Calculated properties

Within PBEsol on HSE06 geometries, a vacant Ga site adjacent to Sn at the Ga position in zincblende gallium arsenide (space group F-43m) (charge 0, spin 1, about Cs symmetry, nucleus: As with 3 Ga at 2.44 to 2.46 Å, 3.71 Å from the atom with the most spin, mean of 2 alike) (remark: probably depends on the cell's size; the isotropic part lacks core polarization; in a test radical the isotropic part was over 25% off the all-electron value) is found to have a ⁷⁵As isotropic hfcc of 137 MHz and a ⁷⁵As anisotropic HFCC (A∥ − A<sub>iso</sub>)/2 of 34.7 MHz.